First-principles data

Formula & Space group & Case & Functional & Result \\
\hline
Pb3Zr5Te & P6_3/mcm & point defect Ta_Zr (8-fold site), site fraction 1/20 & r²SCAN+SOC & average DOS within approximately ±0.4 eV of the Fermi level 0.488 states/eV per atom \\
FeZr2Sc & P4mm & point defect Hf_Zr (13-fold site), site fraction 1/16 & r²SCAN+SOC & average DOS within approximately ±0.4 eV of the Fermi level 0.829 states/eV per atom \\
NiSe & - & film with its surfaces parallel to the (110) planes, thickness of about 9 Å, with substitution of the outermost Se by S & HSE06 & WF 5.04 eV \\
La2S3 & C2/m & (010) slab, slab thickness = 18.9 Å & r2SCAN & surface energy per unit area 0.44 J/m2 \\
InZnSc & P-62m & - & HSE06 & average DOS within approximately ±0.2 eV of the Fermi level 0.513 states/eV per atom \\
AlAsO4 & P2_1 & - & r2SCAN & calculated maximum gap around the Fermi energy 5.039 eV; calculated energy gap between occupied and unoccupied states 5.039 eV \\
Au2Nb & Cmcm & - & PET-MAD-S 1.6 (machine-learned potential) & ΔHf -0.13 eV per atom \\
PdLaLi & P-62m & - & PBEsol & volume 21.6 Å³ per atom \\